Compound & Symmetry & System & Theory & Result \\
\hline
CaZnGe & P63/mmc & (10-10) surface, ending in half a plane of Ca over ZnGe & r2SCAN meta-GGA & tensile surface stress averaged over directions -0.4 N/m \\
pyrochlore lanthanum zirconate & - & neutral missing zirconium atom, Zr-rich regime & r2SCAN meta-GGA & formation energy 15.9 eV \\
rhombohedral Li$_{8}$Nb$_{7}$O$_{24}$Ta & R3 & - & r2SCAN meta-GGA & nearest neighbours (Nb–O) 1.88 Å; nearest neighbours (Ta–O) 1.90 Å; nearest neighbours (Li–O) 2.04 Å \\
melilite-type Ca$_{2}$CoO$_{7}$Si$_{2}$(100) & - & O termination above Ca & r²SCAN+U & empty surface states below conduction bottom 0.72 eV; tensile surface stress averaged over directions 0.9 N/m \\
monoclinic Ag$_{2}$Al$_{2}$Se$_{3}$Te & C2 & substitutional strontium on the silver site, defect formation energy minimized over growth conditions & r²SCAN+rVV10 with HSE06 band edges & formation energy with Fermi level at valence band top (charge +1) 0.33 eV; formation energy with Fermi level at valence band top (charge 0) 2.49 eV; formation energy with Fermi level at valence band top (charge -1) 5.38 eV \\
monoclinic indium sulfide(010) & Cc & InS$_{2}$ termination above InS & r²SCAN+rVV10 & computed gap at face 1.52 eV \\
Ge3(PO4)F3 & R3 & (10-10) surface, ending in Ge (out of Ge2O) over F (out of GeF), O, half a plane of F and PO, from the bulk band edges & HSE06 hybrid DFT & ionization potential 8.0 eV \\
rhombohedral Mg$_{4}$Se$_{5}$Zn(11-20) & R3m & Mg4Se5Zn termination above Mg4Se5Zn & r²SCAN+rVV10 & tensile surface stress averaged over directions 0.2 N/m \\